Calculations on Ag₃SbSe₃ [P2₁/c, monoclinic] with r²SCAN shifted to the HSE06 gap yield a calculated onset above band gap of 0.27 eV, an onset of direct absorption at 10 per μm of 2.25 eV, a direct absorption at 589 nm of 2.5 per μm and an efficiency of an ideal solar cell 0.5 μm thick by direct absorption of 19.3 %. Calculations on Tl4CeTe4 [C2/m] with r²SCAN+rVV10 yield an electron density of states mass of 31 m_e, an effective density of conduction states at 300 K of 4.4e+21 per cm³, a distance to the next conduction band of 0.00 eV, a hole mass of 0.84 m_e, a hole density of states mass of 1.8 m_e and an effective density of valence states at 300 K of 6.3e+19 per cm³.